Calculated properties

When NaAlSi (P4/nmm) (-1% biaxial strain in the (110) plane) is calculated with PET-OMat-S (machine-learned potential) (remark: without LO-TO splitting), the top optical phonon is 378 cm⁻¹.